DFT results

Calculations on the (10-10) face of Y3ZnAl2 intermetallic (space group P-3m1, #164) (film 4.4 angstroms in thickness) with rMGGAC yield a density of states within about 0.2 eV of the Fermi level of 0.742 states/eV per atom.

With r²SCAN+D3(BJ)-ATM, we obtain for the lanthanum ruthenium aluminum oxide La2RuAlO6 (space group R-3, #148) a density of states within about 0.2 eV of the Fermi level of 0.425 states/eV per atom, a spin polarisation near the Fermi level of -99.84 % and a largest spin moment on one atom of 0.647 μB.

With HISS, we obtain for the (110) face of RuPtNiAl3 intermetallic (space group P4mm, #99) (film 8.6 angstroms in thickness) a density of states within about 0.2 eV of the Fermi level of 0.181 states/eV per atom.

Calculations on Si2CGe (space group C2/m, #12) with LDA yield a density of states within about 0.2 eV of the Fermi level of 0.115 states/eV per atom.

With r²SCAN+SOC, we obtain for the (110) face of LaPd2Sn2 intermetallic (space group C2/m, #12) (film 13.0 angstroms in thickness) a density of states within about 0.2 eV of the Fermi level of 0.478 states/eV per atom.

With r2SCAN, we obtain for the zirconium nickel boride ZrNi5B2 (space group Immm, #71) a density of states within about 0.2 eV of the Fermi level of 0.411 states/eV per atom.

Calculations on the (100) face of ScHfIr2 intermetallic (space group I4/mmm, #139) (film 6.6 angstroms in thickness) with r²SCAN+D3(BJ) yield a density of states within about 0.2 eV of the Fermi level of 0.575 states/eV per atom.

With v2-sregTM, we obtain for the (001) face of titanium vanadium germanide TiVGe (space group I4/mmm, #139) (film 13.8 angstroms in thickness) a density of states within about 0.2 eV of the Fermi level of 0.770 states/eV per atom.

Calculations on the (100) face of nickel boride Ni3B (space group Cmcm, #63) (film 6.8 angstroms in thickness) with HSEsol yield a density of states within about 0.2 eV of the Fermi level of 0.403 states/eV per atom.

With r²SCAN+SOC, we obtain for Ti3MoIr (space group Cmcm) a density of states within about 0.2 eV of the Fermi level of 1.000 states/eV per atom.

With rev-vdW-DF2, we obtain for the (110) face of BaSc4Al5 intermetallic (space group P4/mmm, #123) (film 9.8 angstroms in thickness) a density of states within about 0.2 eV of the Fermi level of 0.712 states/eV per atom.

Calculations on the (100) surface of ZrPt8 (space group I4/mmm) (8.4 Å film) with vdW-DF3-opt1 (remark: doubtful) yield a density of states within about 0.2 eV of the Fermi level of 1.241 states/eV per atom.

With HSE06, we obtain for the (11-20) surface of SrMgAg2Zn2 (space group P-3m1) (9.0 Å film) (remark: doubtful) a density of states within about 0.2 eV of the Fermi level of 0.337 states/eV per atom.

With r²SCAN+rVV10+SOC, we obtain for TiNb4Mo5 intermetallic (space group P4/mmm, #123) a density of states within about 0.2 eV of the Fermi level of 0.832 states/eV per atom.

Calculations on the (11-20) face of Pt3Ag intermetallic (space group R-3m, #166) (film 8.3 angstroms in thickness) with HISS yield a density of states within about 0.2 eV of the Fermi level of 0.483 states/eV per atom.

With LDA, we obtain for the (11-20) face of titanium chromium carbide TiCrC (space group R3m, #160) (film 8.9 angstroms in thickness) a density of states within about 0.2 eV of the Fermi level of 0.741 states/eV per atom.